With HSE06 on r2SCAN geometries, we obtain for an In atom (bonded to 5 O; 3.51 Å from the defect) at an O vacancy holding two H (charge 0; as two H on metals; the missing O was bonded to 2 In and 1 Zn; nearest metals Zn at 2.0 Å, In at 2.2 Å, In at 2.5 Å, Zn at 2.7 Å and In at 3.5 Å) in amorphous In-Zn mixed oxide with a molar In-to-Zn ratio of 5:1 (remark: such values missed their lab check, which had only other elements; a learned potential made the glass; includes a lasting rearrangement of the glass) a ¹¹⁵In quadrupole coupling C_Q (eQV_zz/h) of -188 MHz.